trigonal Ba3 O9 Sn2 Y1 [P-3m1] | r2SCAN meta-GGA | saturation magnetization 0.051 T | spin polarization at EF -90 %
monoclinic Hf1 Mn2 Se6 Tl3 [C2/m] | r²SCAN+rVV10 | saturation magnetization 0.36 T | spin polarization at EF 89 %
monoclinic Sc2 Si1 Zn1 [P2_1/m] | r2SCAN meta-GGA | saturation magnetization 0.069 T | spin polarization at EF 21 %
tetragonal F5 Mo1 O1 Rb2 [I4mm] | r²SCAN+U | saturation magnetization 0.071 T
Ba8NSe3S3 [R-3m] | r²SCAN+rVV10 | saturation magnetization 0.021 T | spin polarization at EF 59 %
trigonal Al1 Ba2 F11 Fe2 [P3_2] | r²SCAN+U | saturation magnetization 0.14 T
double perovskite Ca2MnReO6 [P21/c] | r²SCAN+U | saturation magnetization 0.39 T | spin polarization at EF -100 %
RbMnHP3O10 [C2] | r²SCAN+U | saturation magnetization 0.21 T